{"formula": "clean Cu(111) surface", "case": "Cl atom (in Cl2OP; bonded to P, and to Cu of the surface) of reacted POCl3 (split into Cl2OP (on Cu) and Cl (on Cu)), adsorbate coverage of 1.14 per nm²", "xc": "r2SCAN+rVV10", "remark": "other products may be lower", "bond length Cl-P [Å]": 2.18, "bond length Cl-Cu (to the surface) [Å]": 2.54, "height above the adsorbate-free surface's top heavy atom [Å]": 2.5}